Compound	Space group	Theory	Atomic volume [Å³ per atom]
ZnCaSi	P6_3/mmc, No. 194	r²SCAN+rVV10	21
Pt5Ge	C2/m	DFT (LDA)	15
Ru2ZnO6	P4_2/mnm, No. 136	DFT (r2SCAN)	11
Sc4In3Ga	P4/mmm	DFT (r2SCAN)	21